HISS run on SrZn2F6 (strontium zinc fluoride) (space group P-31m, No. 162) (remark: doubtful) finished: hole mass (harmonic mean over directions) = 4.565 m_e
DFT-PBEsol run on Ca2MgWN4 (calcium magnesium tungsten nitride) (space group Pmn21, No. 31) finished: hole mass (harmonic mean over directions) = 2.088 m_e
DFT (r2SCAN) run on pseudobrookite TiSc2O5 finished: hole mass (harmonic mean over directions) = 1.418 m_e
rVV10 run on InGaSe3 (indium gallium selenide) (space group C2/m, No. 12), freestanding sheet, 2 layers thick finished: hole mass (harmonic mean over directions) = 0.803 m_e
DFT (r2SCAN) run on LiLa2TaO6 (space group R-3) finished: hole mass (harmonic mean over directions) = 1.400 m_e
mBJ run on GeSSe (space group Pccm, No. 49) finished: hole mass (harmonic mean over directions) = 2.289 m_e
r2SCAN+SOC run on Cs5AuBr4 (cesium gold bromide) (space group I4/mmm, No. 139) finished: hole mass (harmonic mean over directions) = 1.035 m_e
rVV10 run on CoS2O6F2 (space group P-3), sheet, 1 layer (remark: doubtful) finished: hole mass (harmonic mean over directions) = 6.723 m_e
hybrid DFT (HSE06) run on Zn2Ge2Sb3P (space group C2, No. 5) finished: hole mass (harmonic mean over directions) = 0.119 m_e, energy of mixing from ZnGeP2 and ZnGeSb2 in the I-42d structure = 26.91 meV/atom
DFT-PBEsol run on Cu2HPS4 (space group P1, No. 1) (remark: doubtful) finished: hole mass (harmonic mean over directions) = 1.043 m_e
DFT-PBEsol run on TiO2 (titanium oxide) (space group P6222, No. 180) (remark: doubtful) finished: hole mass (harmonic mean over directions) = 1.679 m_e [lab value: TiO2 (anatase, I41/amd): hole mass = 0.8 m_e (298 K)]
rVV10 run on ZnAs2F12 (space group P-1, No. 2), freestanding sheet, 2 layers thick (remark: doubtful) finished: hole mass (harmonic mean over directions) = 5.939 m_e
DFT (r2SCAN) run on Al6PAs5 (space group R3, No. 146) finished: hole mass (harmonic mean over directions) = 0.358 m_e
DFT (r2SCAN) run on K3ScH6 (potassium scandium hydride) (space group C2/m, No. 12) finished: hole mass (harmonic mean over directions) = 1.887 m_e
DFT (r2SCAN) run on Rb5Cl4I (space group I4/mmm, No. 139) finished: hole mass (harmonic mean over directions) = 1.113 m_e
DFT (LDA) run on K4AuBr2Cl (space group P2/m) (remark: doubtful) finished: hole mass (harmonic mean over directions) = 1.647 m_e
DFT-PBEsol run on Pb2Ti4O9ClF (space group Cm) (remark: doubtful) finished: hole mass (harmonic mean over directions) = 3.636 m_e
rVV10 run on PtSn2S4Se2 (space group Cm, No. 8), freestanding sheet, 2 layers thick finished: hole mass (harmonic mean over directions) = 0.450 m_e
DFT (r2SCAN) run on BaNb2O6 (space group C2/m) (remark: doubtful) finished: hole mass (harmonic mean over directions) = 1.410 m_e
hybrid DFT (HSE06) run on YAlN2 (yttrium aluminum nitride) (space group P4/mmm, No. 123) finished: hole mass (harmonic mean over directions) = 0.317 m_e, energy of mixing from YN and AlN in the Fm-3m structure = 514.1 meV/atom
DFT-PBEsol run on WO3 (space group P4/nmm) (remark: doubtful) finished: hole mass (harmonic mean over directions) = 1.649 m_e
DFT (LDA) run on BaAlSnH (space group P3m1) finished: hole mass (harmonic mean over directions) = 0.471 m_e
DFT-PBEsol run on Mg6SeS5 (space group Pm, No. 6) finished: hole mass (harmonic mean over directions) = 0.800 m_e, energy of mixing from MgSe and MgS in the R3m structure = 4.329 meV/atom
DFT (r2SCAN) run on CsInF3 (cesium indium fluoride) (space group R-3, No. 148) finished: hole mass (harmonic mean over directions) = 1.437 m_e, shear modulus (Hill average) = 5.25 GPa, Young's modulus (Hill average) = 15.06 GPa, elastic constant C11 = 43.93 GPa, elastic constant C12 = 40.05 GPa, elastic constant C13 = 32.29 GPa